DFT results

DFT (PBE) predicts that NbVB₈ (Pmmm) has a net spin moment of 0.00 Bohr magnetons per atom.
r2SCAN meta-GGA predicts that GdPtGa (P6̄2m) has a net spin moment of 2.47 Bohr magnetons per atom.